DFT results

Measurements on bulk SnO2 (rutile, P42/mnm) find a band gap of 3.54 eV (298 K, direct). At the HSE06@PBE level, a (001)-oriented surface of rutile tin dioxide (8.0 Å film) shows a calculated VBM–CBM gap of 2.18 eV.
According to GGA-PBEsol, a Si dopant on an As site in boron subarsenide (B<sub>6</sub>As) (1 in 4) has a unit-cell edge length a of 6.112 Å, a cell parameter along the c axis of 11.92 Å, a mean distance between the dopant and its 3 nearest neighbours of 1.991 Å and a relative change in volume per atom of -0.047 %.